Computed values

Within r2SCAN, an O atom (bonded to 1 Ga and 2 Zn; 2.71 Å from the defect) at interstitial H (charge +1; as a hydroxyl; nearest metals Zn at 2.2 Å, Zn at 2.4 Å, Ga at 2.4 Å, Zn at 2.5 Å and Zn at 2.5 Å) in amorphous phase of In-Ga-Zn-O with 1:3:2 cation stoichiometry (remark: not checked against measurements; a learned potential made the glass; without the cell's charged background, about 0.2 eV higher per unit of positive charge; with the core hole its sign may differ) is found to have an O 1s XPS binding energy shift (initial-state approximation) referenced to the mean of all O sites in the defect-free film of -0.02 eV and an initial-state ΔBE(O 1s) vs. the same atom without the defect of 0.12 eV.
An O atom (bonded to 1 Ga and 2 Zn; 3.57 Å from the defect) at an O vacancy (charge 0; the missing O was bonded to 2 In and 1 Zn; nearest metals Zn at 1.7 Å, In at 1.9 Å, In at 2.4 Å, Zn at 2.9 Å and Zn at 3.1 Å) in amorphous InGaZnO$_{4}$ cooled from the melt at 270 K/ps was studied in r2SCAN (remark: not checked against measurements; a learned potential made the glass; with the core hole its sign may differ), where its O 1s XPS binding energy shift (initial-state approximation) referenced to the mean of all O sites in the defect-free film equals -0.16 eV and its initial-state ΔBE(O 1s) vs. the same atom without the defect equals -0.06 eV.